Calculations on tetragonal Ga7PAs6 [I-4m2, no. 119] with r2SCAN+SOC yield a volume per atom of 22.4 Å³/atom. With hybrid DFT (HSE06), we obtain for tetragonal CrRh [P4/mmm, no. 123] a volume per atom of 12.4 Å³/atom. Calculations on cubic Zr3TiC [Pm-3m, no. 221] with r2SCAN+D3(BJ) yield a volume per atom of 18.8 Å³/atom. Calculations on tetragonal Cu3Al [I4/mmm, no. 139] with r2SCAN+rVV10 yield a volume per atom of 11.9 Å³/atom. Calculations on orthorhombic ZrNb2Pd3Zn6 [Imm2, no. 44] with r2SCAN+rVV10 yield a volume per atom of 15.2 Å³/atom. Calculations on monoclinic Cs2Al2As2S [C2/m, no. 12] (pressure: 6 GPa) with DFT (r2SCAN) yield a volume per atom of 25.6 Å³/atom. Calculations on Sn3Ge [Fm-3m] with hybrid DFT (HSE06) yield a volume per atom of 24.7 Å³/atom. With DFT (LDA), we obtain for hexagonal InSnSb [P63mc, no. 186] (+2.4% [0001] uniaxial strain) a volume per atom of 28.3 Å³/atom.